Computed values

According to DD-PBE0 on HSE06 geometries, a manganese substitutional on boron in cubic BN (F-43m, cubic) (charge 0, spin 2, about D2d symmetry, nucleus: B with 4 N at 1.54 to 1.58 Å, 2.6 Å from the atom with the most spin, mean of 8 alike) (remark: the ground state is unsure) has a ¹¹B isotropic HFCC of 3.52 MHz, an axial part b of the boron-11 hyperfine tensor (where A∥ = a + 2b) of 1.37 MHz and a ∫(ρ↑ − ρ↓) dV over the atom's Voronoi cell of 0.014 electrons.